{"formula": "amorphous ternary oxide containing gallium and zinc in a mole ratio of 5 to 1", "case": "O atom (bonded to 2 Ga and 1 Zn; 3.53 Å from the defect) at interstitial H (charge -1; as H on metal; nearest metals Ga at 1.6 Å, Ga at 2.3 Å, Ga at 2.8 Å, Ga at 2.9 Å and Zn at 3.0 Å)", "xc": "LAK on r2SCAN geometries", "remark": "such values missed their lab check; a learned potential made the glass; usually not the lowest form at this charge", "quadrupole coupling C_Q of ¹⁷O [MHz]": 5.23}
{"formula": "ligand redistribution TaHF4(g) + BH3(g) → TaH2F3(g) + BH2F(g)", "xc": "ωB97X-D3(BJ)", "Ta-F distance (reacting bond in the first reactant) [Å]": 1.85, "Ta-F Mayer bond order (reacting bond in the first reactant)": 1.06, "Hirshfeld charge on the Ta in the first reactant [e]": 0.94, "B-H distance (reacting bond in the second reactant) [Å]": 1.20, "B-H Mayer bond order (reacting bond in the second reactant)": 0.98, "Hirshfeld charge on the B in the second reactant [e]": 0.18}
{"formula": "S in place of one N atom in the top plane of the N-terminated ε-TaN(10-11) surface", "xc": "BEEF-vdW on rescaled rev-vdW-DF2 geometries", "remark": "the same calculation in rev-vdW-DF2 missed its lab check on pure metals", "substitution energy (S taken from gaseous H2S minus H2, N returned to gaseous NH3 minus 3/2 H2) [eV]": -1.01, "segregation energy (from the like site 4.8 Å deep, negative if this site is favored) [eV]": -3.72}
{"formula": "second intermediate in the aqueous cleavage of the Si-P bond of Si(OH)3-PH2 (a cluster model of phosphorus-doped silicon) by HF2⁻", "case": "3 further explicit waters, etchant at 1 mol/L, associative path; at this point: with the bond broken and a new group on the center", "xc": "ωB97M-V/SMD//B3LYP-D4", "intrinsic atomic orbital charge on the central Si [e]": 2.00, "intrinsic atomic orbital charge on the leaving P [e]": -0.65, "Si-F Wiberg bond order (new bond)": 0.62}
{"formula": "aqueous conversion of [Mn(C2H7NO)(OH)(H2O)3]⁺ (octahedral, sextet, ligand bound by 1 alcohol OH and 1 amine N, protonated at coordinated alcohol O) to [Mn(C2H7NO)(OH)(H2O)2]⁺ (trigonal bipyramidal, sextet, ligand bound by 1 alcohol OH and 1 amine N, protonated at coordinated alcohol O)", "case": "balanced by liquid water; ligand, in any protonation state: ethanolamine", "xc": "LC-ωPBE-D3(BJ)/SMD//B3LYP-D4 with no outer waters", "remark": "not checked against measurements", "standard Gibbs energy change at 25 °C [kJ/mol]": -6.6}
{"formula": "amorphous ternary oxide containing indium and gallium in a mole ratio of 2 to 1", "case": "O atom (bonded to 3 In and 1 Ga; to 2 In and 1 Ga without the defect; 3.69 Å from the defect) at interstitial H (charge +1; as a hydroxyl; nearest metals In at 2.6 Å, In at 2.8 Å, In at 2.8 Å, Ga at 3.3 Å and In at 3.6 Å)", "xc": "HSE06 on r2SCAN geometries", "remark": "such values missed their lab check; a learned potential made the glass", "quadrupole coupling C_Q of ¹⁷O [MHz]": 3.01}
{"formula": "first activated complex formed when an aqueous OH⁻ ion breaks the silicon–germanium bond of the SiGe model compound Si(OH)3-Ge(GeH3)3", "case": "3 further explicit waters, etchant at 1 mol/L, associative path; at this point: Si-O forms", "xc": "B3LYP-D4/C-PCM", "Si-Ge distance (bond to the leaving group) [Å]": 2.390, "magnitude of the imaginary frequency [cm-1]": 188, "Si-O distance (forming bond) [Å]": 2.358, "angle between the forming bond and the bond to the leaving group [degrees]": 83}
{"formula": "clean GaAs(110)", "case": "F atom (in F3S, which has no bond to the surface; bonded to S; F-S 1.53 Å) of reacted SF6 (split into F3S (with no bond to the surface) and 3 × F (on Ga)), coverage 0.74 per nm²", "xc": "PBEsol ΔSCF on r2SCAN+rVV10 geometries", "remark": "its lab check passed, but had no case like this; other products may be lower; less sure, as electrons probably drifted into a level that the hole pulls down; a charge-transfer final state, so the main line may lie higher", "core-level F 1s binding energy (from the vacuum level of the adsorbate-free surface, calibrated to one measured line) [eV]": 693.12}
{"formula": "self-trapped holes (a peroxide at charge +2) in amorphous In-Ga-Zn oxide (In:Ga:Zn = 1:1:2)", "case": "mean over sites at the top of the valence band", "xc": "HSE06 (relaxed in HSE06)", "remark": "a learned potential made the glass; not checked against measurements, and a related check on crystals missed", "effective correlation energy U [eV]": -0.30}
{"formula": "an O vacancy near the interface of Hf0.5Zr0.5O2/SiO2 on Si(001)", "case": "0.6 Å into the amorphous SiO2 from interface 2, the first interface of SiO2 with Hf0.5Zr0.5O2, at a site bonded to 2 Si", "xc": "HSE", "remark": "one site in one model; shallow levels aren't counted", "stable charge across the gap of Si [e]": 0.00}
{"formula": "Si0.5Ge0.5(100), with OH on each dimer's Si and H on its Ge, on alternate sides of the row", "case": "band of the skeletal bend at Hf bonded to three N and O (mixed with the torsion of CH3 bonded to N; skeletal bend at N bonded to two C and Hf; one mode per cell) at the reacting site after the step O-H* + Hf(NMe2)4 → O-Hf(NMe2)3* + HNMe2, 1.2 nm² cell", "xc": "rev-vdW-DF2", "remark": "one random arrangement of the alloy; the product may have lower forms", "harmonic wavenumber [cm-1]": 301}
{"formula": "wurtzite ZnO", "sg": "P63mc", "case": "C on O's site, charge +4, C relaxed off the site, like an interstitial beside a vacancy", "xc": "HSE06 (partly with r2SCAN force constants) + T-matrix", "remark": "not checked against measurements; the defect's scattering is probably a little low; a charged defect's resonance can depend on the cell's size; from a small supercell, whose images affect the defect strongly; rough, as an atom is too loosely held to be harmonic; the force constants are rough", "lowest resonant phonon-scattering frequency (sharp or broad, from the scattering phase shifts) [THz]": 1.1}
{"formula": "α-cristobalite SiO2(101) with 4.9 single silanols per nm²", "case": "band of the antisymmetric Hf-Cl stretch of Cl bonded to Hf (one mode per cell) at the reacting site after the step Zr-O-H* + HfCl4 → Zr-O-HfCl3* + HCl (earlier: ZrCl4 binds at O-H and loses Cl as HCl, then H2O replaces the grafted group's Cl with OH, releasing HCl (three times)), 1.6 nm² cell", "xc": "GGA-PBEsol", "remark": "not checked against measurements; the product may have lower forms; less sure, as it couples to atoms that were held", "infrared intensity (per cell, field normal to the surface) [km/mol]": 1.1}
{"formula": "Hf–N bond cleavage in HfF3-NHHf(OH)3 (a cluster model of an oxidized hafnium nitride surface) by HF in aqueous solution", "case": "3 further explicit waters, etchant at 1 mol/L, a path on which the metal first binds the new group", "xc": "r2SCAN-D4/SMD//B3LYP-D4", "remark": "this method missed its lab check; includes the metal's uptake of water; the metal may hold too few waters; forms with a further bridge, which can be much lower, were left out", "Gibbs energy of the reactant complex relative to the separated reactants (25 °C) [kJ/mol]": -174.4, "Gibbs energy of the first transition state relative to the separated reactants (Hf-F forms, 25 °C) [kJ/mol]": -139.5, "Gibbs energy of the intermediate relative to the separated reactants (with the bond whole and a new group other than water on the metal, 25 °C) [kJ/mol]": -227.9, "Gibbs energy of the second transition state relative to the separated reactants (Hf-N breaks, 25 °C) [kJ/mol]": -163.5, "Gibbs energy of the product complex relative to the separated reactants (25 °C) [kJ/mol]": -276.2}
{"formula": "CCCHCO* → CHCC* + CO* on Rh(100)", "xc": "harmonic transition-state theory on optB88-vdW//rev-vdW-DF2", "remark": "the same calculation in rev-vdW-DF2 missed its lab check on barriers", "log10 of the forward rate constant in s⁻¹ (200 °C)": 7.6, "log10 of the forward rate constant in s⁻¹ (300 °C)": 8.5, "log10 of the forward rate constant in s⁻¹ (400 °C)": 9.2, "log10 of the backward rate constant in s⁻¹ (300 °C, per site at unit coverages)": 4.2}
{"formula": "a W vacancy near the interface of amorphous Al2O3 on monolayer WSe2", "case": "3.2 Å into the monolayer WSe2 from interface 2, at a site bonded to 6 Se", "xc": "HSE06+D3(BJ)", "remark": "one site in one model; a metastable level; the carrier is trapped on other atoms nearby; this method missed its lab check", "vertical level above valence band of monolayer WSe2 (charge -1 to -2) [eV]": 1.28, "relaxation energy after the vertical transition (charge -1 to -2) [eV]": 0.25, "vertical level above valence band of monolayer WSe2 (charge -2 to -1) [eV]": 0.85, "relaxation energy after the vertical transition (charge -2 to -1) [eV]": 0.18, "mass-weighted displacement ΔQ between the charge states (-1/-2) [amu^½ Å]": 2.7}